{"compound": "Ca2SnTiO6", "space_group": "P4/mmm, no. 123", "method": "MS2", "calculated band gap [eV]": 2.31}
{"compound": "moschelite (HgI)", "space_group": "I4/mmm, no. 139", "system": "at 2 GPa", "method": "LDA (VWN)", "hole mass (harmonic mean over directions) [m_e]": 0.378}
{"compound": "ZrO2", "space_group": "P42/nmc", "system": "+3% biaxial strain in the (001) plane", "method": "DFT-PBE", "energy relative to the unstrained cell [meV/atom]": 31.55, "mean in-plane stress, positive in tension [GPa]": 14.29}
{"compound": "Ag2CoSnO4", "space_group": "C2/m, no. 12", "system": "AFM stacking of FM (001) layers", "method": "DFT (LDA)", "largest spin moment on one atom [μB]": 2.568}
{"compound": "YInGa2O6", "space_group": "R3, no. 146", "method": "MACE-MPA-0 (machine-learned potential)", "remark": "without LO-TO splitting", "highest zone-center phonon [cm⁻¹]": 613}
{"compound": "HfCrCSi", "space_group": "R3m, no. 160", "method": "DFT-PBEsol", "volume [Å³ per atom]": 12.8}
{"compound": "W3GeSi5", "space_group": "Cm", "method": "DFT-PBEsol", "remark": "doubtful", "density of states within about 0.2 eV of the Fermi level [states/eV per atom]": 0.100}
{"compound": "ordered Sc0.5Ga0.5N", "space_group": "R-3m, no. 166", "system": "-3% axial strain in the [11-20] direction", "method": "SevenNet-l3i5 (machine-learned potential)", "energy relative to the unstrained cell [meV/atom]": 7.054, "uniaxial stress, positive in tension [GPa]": -7.726}